{"compound": "freestanding HfO2 membrane with (010) faces and 4 cation layers, derived from the polar oIII polymorph (Pca2_1)", "system": "polar axis [001], H2O-covered surfaces (2 H2O/26 Å² each)", "method": "HSE06 on r2SCAN+rVV10 geometries", "remark": "the same calculation in r2SCAN+rVV10 missed its lab check; the bare film is only metastable", "adsorption energy per H2O relative to the bare film (negative if favorable) [eV]": -1.632}
{"compound": "t-Hf0.5Zr0.5O2 (101) slab in vacuum (P42/nmc, 5 cation layers)", "system": "indices based on a 3.6 × 3.6 × 5.2 Å unit cell, layered Hf/Zr ordering, 3 adsorbed H2O per face, 45 Å² surface cell", "method": "LDA on r2SCAN+rVV10 geometries", "remark": "the same calculation in r2SCAN+rVV10 missed its lab check; the bare film is only metastable; it may have no barrier to the lower form; only metastable", "adsorption energy per H2O relative to the bare film (negative if favorable) [eV]": -1.544}